Calculated properties

Crystal; Case; Method; Remark; lg of the uptake rate on TiN(100) relative to that on SiO2, at 150 °C
adsorbate-free TiN(100) paired with non-crystalline SiO2 bearing 4.1 OH per square nanometre; "initial uptake of HfCl4 after the inhibitor pyridine (100 Pa; a full layer wherever it stays), precursor pressure of 10 Pa"; transition-state theory on rev-vdW-DF2//r2SCAN+rVV10 (no better than guessing on published processes); "this method missed its lab check on sticking probabilities; first steps on ideal surfaces, not a film's selectivity; one patch of a glass that a learned potential made; the slab has a lower form; this approach missed its lab check on selectivity; uptake on TiN(100) is rough"; -23.5